First-principles data

With RPBE on r2SCAN geometries, we obtain for Nb migration by the vacancy mechanism in Ti3SiC2 (P63/mmc) (on Si's site, paired with a vacancy of Si) (remark: the same calculation in r2SCAN missed its lab check) an E_a for diffusion at constant c_v of 1.05 eV.